DFT results

crystal	case	theory	remark	result
Al at the Σ5 (210)[001] symmetric tilt grain boundary in fcc Rh	one solute atom per 0.81 nm²	RPBE	the same calculation in r2SCAN missed its lab check	lowest segregation energy, referenced to a substitutional site in bulk Rh (negative values favour segregation) -0.28 eV
P at the coincidence interface of Rh(111) with N-terminated TiN(111)	substituting on the most open Rh site, one solute atom per 1.00 nm², matched at 16:13 surface cells, rotated by 13.9°, TiN strained by -0.4% and -0.4%	r2SCAN meta-GGA	not checked against measurements; an idealized interface, with no sites tried inside the TiN	E_seg vs. substitutional solute in bulk Rh (E_seg < 0: segregation favored) -0.18 eV